{"formula": "FeSi-type osmium monosilicide", "xc": "HSE06 with spin–orbit coupling", "Seebeck coefficient at zero doping and 600 K with 1/τ(E) ∝ DOS(E) [μV/K]": 511, "Seebeck coefficient at zero doping and 900 K with 1/τ(E) ∝ DOS(E) [μV/K]": 349}
{"formula": "RbCu2TaTe4", "sg": "Ama2", "xc": "HSE06 with spin–orbit coupling", "Seebeck coefficient at zero doping and 900 K with 1/τ(E) ∝ DOS(E) [μV/K]": 776}
{"formula": "TaNiB2", "sg": "Pnma", "xc": "r2SCAN with spin–orbit coupling", "remark": "The undoped crystal's own electrons and holes change the coefficient by 10 μV/K or more up to 10²¹ per cm³ at 300 K, up to 10²¹ at 600 K and up to 10²¹ at 900 K, and the second set's often at heavier doping and lower temperature too. Those values hang on the overlap, and on giving electrons and holes the same relaxation time. r2SCAN can close a real gap. HSE06 gives these bands no gap", "Seebeck coefficient at zero doping and 300 K with 1/τ(E) ∝ DOS(E) [μV/K]": -6, "Seebeck coefficient at zero doping and 600 K with 1/τ(E) ∝ DOS(E) [μV/K]": -9, "Seebeck coefficient at zero doping and 900 K with 1/τ(E) ∝ DOS(E) [μV/K]": -9}
{"formula": "InSbSe", "sg": "Cm", "xc": "HSE06 with spin–orbit coupling", "Seebeck coefficient at zero doping and 900 K with 1/τ(E) ∝ DOS(E) [μV/K]": -772}
{"formula": "Hg2CdS3", "sg": "Cmc21", "xc": "r2SCAN with spin–orbit coupling", "remark": "The undoped crystal's own electrons and holes change the coefficient by 10 μV/K or more up to 10¹⁸ per cm³ at 600 K and up to 10¹⁹ at 900 K, and the second set's often at heavier doping and lower temperature too. Those values, of which some even have their sign reversed, hang on the gap, and on giving electrons and holes the same relaxation time. r2SCAN usually makes a gap too narrow. HSE06 gives these bands a gap of 1.02 eV", "Seebeck coefficient at zero doping and 300 K with 1/τ(E) ∝ DOS(E) [μV/K]": -671, "Seebeck coefficient at zero doping and 600 K with 1/τ(E) ∝ DOS(E) [μV/K]": -310, "Seebeck coefficient at zero doping and 900 K with 1/τ(E) ∝ DOS(E) [μV/K]": -196}
{"formula": "GaAl2As3", "sg": "Cc", "xc": "r2SCAN with spin–orbit coupling", "Seebeck coefficient at zero doping and 900 K with 1/τ(E) ∝ DOS(E) [μV/K]": -241}
{"formula": "Au2SnS3", "sg": "Cmc21", "xc": "HSE06 with spin–orbit coupling", "Seebeck coefficient at zero doping and 900 K with 1/τ(E) ∝ DOS(E) [μV/K]": 270}
{"formula": "La4Ge3", "sg": "I-43d", "xc": "HSE06 with spin–orbit coupling", "Seebeck coefficient at zero doping and 300 K with 1/τ(E) ∝ DOS(E) [μV/K]": 47, "Seebeck coefficient at zero doping and 600 K with 1/τ(E) ∝ DOS(E) [μV/K]": 46, "Seebeck coefficient at zero doping and 900 K with 1/τ(E) ∝ DOS(E) [μV/K]": 41}
{"formula": "SrGe3S4", "sg": "Pm", "xc": "HSE06 with spin–orbit coupling", "Seebeck coefficient at zero doping and 600 K with 1/τ(E) ∝ DOS(E) [μV/K]": -890, "Seebeck coefficient at zero doping and 900 K with 1/τ(E) ∝ DOS(E) [μV/K]": -614}
{"formula": "CaMg2SbAs", "sg": "P3m1", "xc": "HSE06 with spin–orbit coupling", "Seebeck coefficient at zero doping and 900 K with 1/τ(E) ∝ DOS(E) [μV/K]": 252}
{"formula": "ordered Hg0.5Zn0.5Se", "sg": "P-4m2", "xc": "r2SCAN with spin–orbit coupling", "remark": "The undoped crystal's own electrons and holes change the coefficient by 10 μV/K or more up to 10¹⁸ per cm³ at 600 K and up to 10¹⁹ at 900 K, and the second set's often at heavier doping and lower temperature too. Those values, of which some even have their sign reversed, hang on the gap, and on giving electrons and holes the same relaxation time. r2SCAN usually makes a gap too narrow. HSE06 gives these bands a gap of 0.79 eV", "Seebeck coefficient at zero doping and 300 K with 1/τ(E) ∝ DOS(E) [μV/K]": -511, "Seebeck coefficient at zero doping and 600 K with 1/τ(E) ∝ DOS(E) [μV/K]": -242, "Seebeck coefficient at zero doping and 900 K with 1/τ(E) ∝ DOS(E) [μV/K]": -157}
{"formula": "Cd2SnSiAs4", "sg": "I-4", "xc": "r2SCAN with spin–orbit coupling", "remark": "The undoped crystal's own electrons and holes change the coefficient by 10 μV/K or more up to 10¹⁸ per cm³ at 600 K and up to 10¹⁹ at 900 K, and the second set's often at heavier doping and lower temperature too. Those values hang on the gap, and on giving electrons and holes the same relaxation time. r2SCAN usually makes a gap too narrow. HSE06 gives these bands a gap of 0.89 eV", "Seebeck coefficient at zero doping and 300 K with 1/τ(E) ∝ DOS(E) [μV/K]": -873, "Seebeck coefficient at zero doping and 600 K with 1/τ(E) ∝ DOS(E) [μV/K]": -413, "Seebeck coefficient at zero doping and 900 K with 1/τ(E) ∝ DOS(E) [μV/K]": -257}